DFT results

When the Si_C–F_C center in 4H-CSi (4H polytype, charge 0, spin 1/2, on the quasi-cubic site of C and the quasi-cubic site of C, about C1 symmetry, nucleus: Si with 4 C at 1.85 to 1.90 Å, 2.97 Å from the atom with the most spin) is calculated with HSE06 (remark: the isotropic part lacks core polarization), the eigenvalue of A(²⁹Si) closest to zero is -23.1 MHz, the middle principal silicon-29 HFC value by magnitude is -23.7 MHz and the ²⁹Si A-tensor eigenvalue of greatest magnitude is -26.6 MHz.
We ran HSE06 on the Ti_Hf–La_Hf center in hafnon (HfO4Si) (charge +1, spin 1, about C1 symmetry, nucleus: Si with 4 O at 1.60 to 1.64 Å, 1.64 Å from the atom with the most spin) (remark: the isotropic part lacks core polarization) and found that its eigenvalue of A(²⁹Si) closest to zero is 12.3 MHz, its middle principal silicon-29 HFC value by magnitude is 13.8 MHz and its ²⁹Si A-tensor eigenvalue of greatest magnitude is 14.1 MHz.
We ran HSE06 on Hf on Si's site next to a vacancy of N in β-Si3N4 [P63/m] (charge -2, spin 1/2, on the N site with 3 Si at a mean 1.74 Å, about Cs symmetry, nucleus: Si with 3 N at 1.80 to 1.82 Å, 2.62 Å from the atom with the most spin, mean of 2 alike) (remark: the isotropic part lacks core polarization) and found that its eigenvalue of A(²⁹Si) closest to zero is 48.7 MHz, its middle principal silicon-29 HFC value by magnitude is 61.1 MHz and its ²⁹Si A-tensor eigenvalue of greatest magnitude is 64.0 MHz.
When the Va_O–N_O center in zircon (O4SiZr) (charge 0, spin 1/2, about Cs symmetry, nucleus: Si with 4 O at 1.63 to 1.65 Å, 5.54 Å from the atom with the most spin) is calculated with HSE06 (remark: this charge is never the stable one; the isotropic part lacks core polarization), the eigenvalue of A(²⁹Si) closest to zero is -10.7 MHz, the middle principal silicon-29 HFC value by magnitude is -10.8 MHz and the ²⁹Si A-tensor eigenvalue of greatest magnitude is -12.1 MHz.
We ran HSE06 on the H_i–Si_In center in zinc-blende InP (charge +1, spin 1/2, about C3v symmetry, nucleus: Si with 1 H at 1.75 Å and 3 P at 2.27 Å, part of the defect, 3.33 Å from the atom with the most spin) (remark: this charge is never the stable one; the isotropic part lacks core polarization) and found that its eigenvalue of A(²⁹Si) closest to zero is -337 MHz, its middle principal silicon-29 HFC value by magnitude is -337 MHz and its ²⁹Si A-tensor eigenvalue of greatest magnitude is -471 MHz.
We ran HSE06 on the Sb_Si–Au_Si center in Si-I (charge 0, spin 1, about C3v symmetry, nucleus: Si with 4 Si at 2.36 Å, 5.9 Å from the atom with the most spin, mean of 6 alike) (remark: the ground state is unsure; the isotropic part lacks core polarization) and found that its eigenvalue of A(²⁹Si) closest to zero is -9.34 MHz, its middle principal silicon-29 HFC value by magnitude is -9.64 MHz and its ²⁹Si A-tensor eigenvalue of greatest magnitude is -16.3 MHz.
We ran HSE06 on the Cu_i–Hf_Si center in low quartz (O2Si) (charge +2, spin 1/2, about C1 symmetry, nucleus: Si with 4 O at 1.57 to 1.68 Å, 2.77 Å from the atom with the most spin) (remark: the isotropic part lacks core polarization) and found that its eigenvalue of A(²⁹Si) closest to zero is 2.16 MHz, its middle principal silicon-29 HFC value by magnitude is 3.32 MHz and its ²⁹Si A-tensor eigenvalue of greatest magnitude is 4.07 MHz.
When the Si_Hf–Si_Hf center in HfO2 [Pca2_1] (charge +1, spin 1/2, about C1 symmetry, nucleus: Si with 4 O at 1.64 to 1.67 Å, part of the defect, 2.84 Å from the atom with the most spin) is calculated with HSE06 (remark: a lower, rearranged state exists; the electron may be partly the host's own; the isotropic part lacks core polarization), the eigenvalue of A(²⁹Si) closest to zero is 2.59 MHz, the middle principal silicon-29 HFC value by magnitude is 3.44 MHz and the ²⁹Si A-tensor eigenvalue of greatest magnitude is 3.76 MHz.
We ran HSE06 on the point defect Fe_Si in zinc-blende GeSi [F-43m] (an ordered alloy, charge 0, spin 2, about C3v symmetry, nucleus: Si with 4 Ge at 2.38 to 2.41 Å, 3.96 Å from the atom with the most spin, mean of 6 alike) (remark: the isotropic part lacks core polarization) and found that its eigenvalue of A(²⁹Si) closest to zero is -3.91 MHz, its middle principal silicon-29 HFC value by magnitude is -4.19 MHz and its ²⁹Si A-tensor eigenvalue of greatest magnitude is -7.00 MHz.
We ran HSE06 on Co on Si's site in Si2N2O [Cmc21] (charge +1, spin 3, about C1 symmetry, nucleus: Si with 1 O at 1.63 Å and 3 N at 1.71 Å, 3.18 Å from the atom with the most spin) (remark: the isotropic part lacks core polarization) and found that its eigenvalue of A(²⁹Si) closest to zero is -0.98 MHz, its middle principal silicon-29 HFC value by magnitude is -1.15 MHz and its ²⁹Si A-tensor eigenvalue of greatest magnitude is -3.35 MHz.